Computed values

crystal & method & remark & E$_{TS}$ − E$_{IS}$, with the reactants adsorbed separately as the initial state [eV] \\
\hline
Langmuir–Hinshelwood step cyclo[C(C(C)(CH$_{3}$))CCC(CH)CHCH](a) + O(a) → cyclo[C(C(C)(CH$_{3}$))CCC(C)CHCH](a) + OH(a) over Ru(0001) & rev-vdW-DF2 & this method missed its lab check & 1.74 \\
the reaction MoO2Cl2* + BH2* → MoO2Cl* + BH2Cl* on Mo(111) & optB88-vdW//rev-vdW-DF2 & the same calculation in rev-vdW-DF2 missed its lab check; the saddle has no imaginary mode on a rigid slab; the barrier may be too low, as DFT didn't follow the whole path; the saddle is mainly another motion than the bond's breaking & 1.61 \\
step Ir(CH$_{2}$CHCH$_{2}$)* + O* ⟶ CH$_{2}$CH(CH$_{2}$)O* + Ir* on the Ir(111) slab & r2SCAN+rVV10//rev-vdW-DF2 & the same calculation in rev-vdW-DF2 missed its lab check; the saddle is only one stage's, and another may be higher; DFT didn't follow the whole path & 1.78 \\
reaction SiCl* + H* → HCl* + Si* on Mo/Si-terminated tetragonal MoSi2(110) & optB88-vdW//rev-vdW-DF2 & the same calculation in rev-vdW-DF2 missed its lab check; only an estimate, as no saddle converged & 1.18 \\